{"formula": "the gas-phase dissociation Ni(C2Me2)(CO)2 → Ni(CO)2 + MeC≡CMe", "case": "C2Me2: 2-butyne", "xc": "B2GP-PLYP-D3(BJ)//ωB97X-D3(BJ)", "remark": "not checked against measurements", "bond cleavage energy at 0 K [eV]": 1.69}
{"formula": "gas-phase dissociation Zr(OiPr)2 → Zr(OiPr) + OiPr", "xc": "B2GP-PLYP-D3(BJ)//ωB97X-D3(BJ)", "remark": "not checked against measurements; a ground state's spin is unsure; spin-contaminated", "bond cleavage energy at 0 K [eV]": 5.06}
{"formula": "cleavage of the NH2–Cl bond in gas-phase NH2Cl", "xc": "CCSD(T)//ωB97X-D3(BJ)", "remark": "not checked against measurements", "bond cleavage energy at 0 K [eV]": 2.51}
{"formula": "gas-phase dissociation HfF4(OMe2) → HfF4 + Me2O", "xc": "ωB97M-V//ωB97X-D3(BJ)", "remark": "not checked against measurements", "bond cleavage energy at 0 K [eV]": 0.93}
{"formula": "gas-phase dissociation GeMe3F → GeMe2F + CH3", "xc": "ωB97M-V//ωB97X-D3(BJ)", "remark": "not checked against measurements", "bond cleavage energy at 0 K [eV]": 3.46}
{"formula": "gas-phase dissociation iPr-fmd → (CH3)2CHNCHNC(CH3)2 + H", "case": "parent molecule: the neutral radical of the N,N'-diisopropylformamidinato ligand", "xc": "B2GP-PLYP-D3(BJ)//ωB97X-D3(BJ)", "remark": "not checked against measurements", "bond cleavage energy at 0 K [eV]": 1.27}
{"formula": "the gas-phase dissociation MoO2(NMe2)2 → MoO(NMe2)2 + O", "xc": "PBE0-D3(BJ)//ωB97X-D3(BJ)", "remark": "not checked against measurements", "bond cleavage energy at 0 K [eV]": 6.66}
{"formula": "gas-phase dissociation GeF4(PMe3) → GeF4 + PMe3", "xc": "r²SCAN-D4//ωB97X-D3(BJ)", "remark": "not checked against measurements", "bond cleavage energy at 0 K [eV]": 0.99}
{"formula": "the gas-phase dissociation CH2FCN → CH2F + CN", "case": "parent molecule: fluoroacetonitrile", "xc": "ωB97M-V//ωB97X-D3(BJ)", "remark": "not checked against measurements", "bond cleavage energy at 0 K [eV]": 5.21}
{"formula": "the gas-phase dissociation WHCl2 → WCl2 + H", "xc": "B2GP-PLYP-D3(BJ)//ωB97X-D3(BJ)", "remark": "not checked against measurements; a ground state's spin is unsure", "bond cleavage energy at 0 K [eV]": 2.94}
{"formula": "the gas-phase dissociation GeH3(SMe) → GeH3 + SMe", "xc": "B2GP-PLYP-D3(BJ)//ωB97X-D3(BJ)", "remark": "not checked against measurements", "bond cleavage energy at 0 K [eV]": 3.14}
{"formula": "dissociation of gaseous BaF into Ba and F atoms", "xc": "ωB97M-V//ωB97X-D3(BJ)", "remark": "not checked against measurements", "bond cleavage energy at 0 K [eV]": 5.86}
{"formula": "gas-phase dissociation NsBu2 → CH3CH2CH(CH3)NC(CH3)CH2CH3 + H", "case": "parent molecule: di-sec-butylaminyl radical", "xc": "B2GP-PLYP-D3(BJ)//ωB97X-D3(BJ)", "remark": "not checked against measurements", "bond cleavage energy at 0 K [eV]": 1.14}
{"formula": "cleavage of the IrCl2Br–Cl bond in gas-phase IrCl3Br", "xc": "r²SCAN-D4//ωB97X-D3(BJ)", "remark": "not checked against measurements; a ground state's spin is unsure", "bond cleavage energy at 0 K [eV]": 2.59}
{"formula": "dissociation of gaseous TiCl(NH3) into TiCl and NH3", "xc": "ωB97M-V//ωB97X-D3(BJ)", "remark": "not checked against measurements; a ground state's spin is unsure", "bond cleavage energy at 0 K [eV]": 1.02}
{"formula": "gas-phase dissociation SiMe2(iPr) → SiMe2 + iPr", "xc": "CCSD(T)//ωB97X-D3(BJ)", "remark": "not checked against measurements", "bond cleavage energy at 0 K [eV]": 2.36}